Simulation summary

Formula & System & Method & Remark & log10 of an upper bound on the high-pressure rate constant in s⁻¹ at 200 °C & log10 of an upper bound on the high-pressure rate constant in s⁻¹ at 300 °C & log10 of an upper bound on the high-pressure rate constant in s⁻¹ at 400 °C \\
\hline
gas-phase reaction SnF4(SMe2) → SnF4 + Me2S & - & a collision-limit estimate on ωB97M(2)//PBE0-D3(BJ) & not checked against measurements & 7.5 & 9.3 & 10.5 \\
the gas-phase reaction Mn(CF3)(CO)5 → Mn(CF3)(CO)4 + CO & - & a collision-limit estimate on PBE0-D3(BJ) & not checked against measurements & 0.4 & 3.4 & 5.5 \\
the gas-phase reaction RhCl(cod) → RhCl + cod & cod: 1,5-cyclooctadiene & a collision-limit estimate on CCSD(T)//PBE0-D3(BJ) & not checked against measurements; spin-orbit coupling is treated only roughly & -20.6 & -13.6 & -8.7 \\
the gas-phase reaction [GaCl2(NEt2)]2 → 2 GaCl2(NEt2) & - & a collision-limit estimate on CCSD(T)//PBE0-D3(BJ) & not checked against measurements & -5.8 & -1.2 & 2.0 \\
gas-phase reaction TaCl5(NMe3) → TaCl5 + NMe3 & - & a collision-limit estimate on PBE0-D3(BJ) & not checked against measurements & 8.2 & 10.0 & 11.2 \\
gas-phase reaction AlH3(NH3) → AlH3 + NH3 & - & a collision-limit estimate on PBE0-D3(BJ) & not checked against measurements & 3.9 & 6.1 & 7.6 \\
gas-phase reaction InF2(OH) → InF2 + OH & - & a collision-limit estimate on ωB97M-V//PBE0-D3(BJ) & not checked against measurements & -19.4 & -13.0 & -8.5 \\
gas-phase reaction Mg(acac)2(NHMe2) → Mg(acac)2 + HNMe2 & acac: acetylacetonato & a collision-limit estimate on CCSD(T)//PBE0-D3(BJ) & not checked against measurements & 10.2 & 11.5 & 12.5 \\
the gas-phase reaction RhCp(C4H6) → Rh(C4H6) + Cp & C4H6: butadiene & a collision-limit estimate on ωB97M-V//PBE0-D3(BJ) & not checked against measurements; unsure, as CCSD(T) disagrees & -25.3 & -17.2 & -11.5 \\
gas-phase reaction SnCl4(PMe3) → SnCl4 + PMe3 & - & a collision-limit estimate on CCSD(T)//PBE0-D3(BJ) & not checked against measurements & 9.7 & 11.2 & 12.2 \\
gas-phase reaction Si(NMe2)3 → Si(NMe2)2 + NMe2 & - & a collision-limit estimate on PBE0-D3(BJ) & not checked against measurements & -3.3 & 0.5 & 3.2 \\
gas-phase reaction LaCl3(SMe2) → LaCl3 + Me2S & - & a collision-limit estimate on ωB97M(2)//PBE0-D3(BJ) & not checked against measurements & 6.6 & 8.6 & 10.1 \\